[rev-vdW-DF2] α-cristobalite SiO2(101) surface with 4.9 single silanol groups per nm², band of the Si-O stretch of OH bonded to Si (mixed with the motion of the slab's own bonds; one mode per cell) at the reacting site after the step O-HfCl3* + H2Se → O-HfCl2(SeH)* + HCl (earlier: HfCl4 binds at O-H and loses Cl as HCl), 1.6 nm² cell (remark: such values missed their lab check in r2SCAN+rVV10; the product may have lower forms): harmonic frequency = 916 cm^-1
[PBEsol] bare Ir(111), band of the C-C stretch of CH2 bonded to C and Ir (one mode per cell) at the reacting site after the step Ru(EtCp)2 → C14H17Ru* + H* (Ru(EtCp)2 dissociates at a C-H bond of an ethyl's CH3), 1.0 nm² cell (remark: such values missed their lab check in r2SCAN+rVV10; the product may have lower forms): harmonic frequency = 985 cm^-1
[r²SCAN+rVV10] adsorbate-free Mo(110), band of the in-plane vibration of H bonded to three Mo (the higher in wavenumber of 2 such; one mode per cell) at the reacting site before the step NMe2* + H* → HNMe2 (earlier: HNMe2 dissociates at a bond to H), 1.1 nm² cell (remark: such values missed their lab check in r2SCAN+rVV10): harmonic frequency = 821 cm^-1, harmonic band position after H → D exchange = 582 cm^-1
[r²SCAN+rVV10] bare Ru(0001), band of the symmetric C-H stretch of CH3 bonded to C (2 modes per cell) at the reacting site after the step SiH3(NiPr2) → SiH3* + NiPr2*, 1.0 nm² cell (remark: such values missed their lab check in r2SCAN+rVV10; the product may have lower forms): intensity-weighted mean harmonic frequency = 3028 cm^-1, band position with Morse anharmonic correction = 2900 cm^-1, harmonic band position after H → D exchange = 2176 cm^-1
[r²SCAN+rVV10] bare La2O3(0001) in its hexagonal phase, band of the antisymmetric C-H stretch of CH3 bonded to N (the lower in wavenumber of 2 such; one mode per cell) at the reacting site after the step SiMe3(NMe2) → SiMe3* + NMe2*, 1.2 nm² cell (remark: such values missed their lab check in r2SCAN+rVV10; the product may have lower forms): harmonic frequency = 2953 cm^-1, band position with Morse anharmonic correction = 2819 cm^-1, harmonic band position after H → D exchange = 2183 cm^-1
[r²SCAN+rVV10] AlN(10-10), with one NH2 on each top Al and one H on each top N, band of the bend of NH bonded to three Al (mixed with the Mo-O stretch of O bonded to Mo; the lower in wavenumber of 2 such; one mode per cell) at the reacting site after the step N-H* + MoO2Cl2 → N-MoO2Cl* + HCl, 0.9 nm² cell (remark: the product may have lower forms): harmonic frequency = 975 cm^-1
[HSE06-D3(BJ)] β-Si3N4(0001) surface terminated with 6.0 NH2 and 6.0 NH per nm², band of the antisymmetric N-H stretch of hydrogen-bonded NH2 bonded to Si (one mode per cell) at the reacting site after the step N-H* + RuCp2 → N-Ru(C5H5)* + CpH, 1.5 nm² cell (remark: such values missed their lab check in r2SCAN+rVV10; the product may have lower forms): harmonic frequency = 3623 cm^-1
[r²SCAN+rVV10] H-terminated Si(100)-(2×1) (one H per dimer atom), band of the Si-H stretch of SiH bonded to three Si (4 modes per cell) at the reacting site after the step Si-H* + Ru(EtCp)(dmpd) → Si-Ru(EtCp)* + Hdmpd (dmpd = 2,4-dimethylpentadienyl), 1.2 nm² cell (remark: the product may have lower forms): intensity-weighted mean harmonic frequency = 2131 cm^-1, band position with Morse anharmonic correction = 2050 cm^-1, harmonic band position after H → D exchange = 1533 cm^-1